DFT results

With rev-vdW-DF2, we obtain for breakdown of IrH(PF3)3 already adsorbed on iridium (111) into IrH(PF3)2* and PF3* (remark: this method puts whole depositions too far uphill) a reaction energy relative to isolated adsorbed species, without coadsorbate interactions of -0.56 eV.